cubic CuPd (Pm-3m), shear plane (110), shear direction [1-11], remaining stresses zero by r²SCAN -> distance between the Cu-Cu neighbours that the load stretches most (at 0% shear strain) 2.980 Å, distance between the Cu-Cu neighbours that the load stretches most (at 1.4% shear strain) 3.003 Å, distance between the Cu-Cu neighbours that the load stretches most (at 3.5% shear strain) 3.043 Å
Cu (Fm-3m), ordered alloy with Rh on 1 of 16 Cu sites, neutral Cu15Rh cell of symmetry Im-3m, in tension along [110], other stresses relaxed by r²SCAN -> distance between the Cu-Cu neighbours that the load stretches most (at 8.8% tensile strain) 2.794 Å, distance between the Cu-Cu neighbours that the load stretches most (at 10% tensile strain) 2.835 Å
cubic CuBe (Pm-3m), shear plane (112), shear direction [-1-11], remaining stresses zero by r²SCAN (remark: the structure may change to another form before the highest stress) -> distance between the Cu-Cu neighbours that the load stretches most (at 24.5% shear strain) 3.116 Å, distance between the Cu-Cu neighbours that the load stretches most (at 26.2% shear strain) 3.147 Å, distance between the Cu-Cu neighbours that the load stretches most (at 28% shear strain) 3.176 Å, distance between the Cu-Cu neighbours that the load stretches most (at 28.6% shear strain) 3.186 Å, distance between the Cu-Cu neighbours that the load stretches most (at 29.2% shear strain) 3.196 Å, distance between the Cu-Cu neighbours that the load stretches most (at 30.3% shear strain) 3.214 Å